[r2SCAN meta-GGA] Al8GaAu4Sr (P4mm, no. 99): resistivity times mean free path along worst axis = 38.1 ×10⁻¹⁶ Ω m²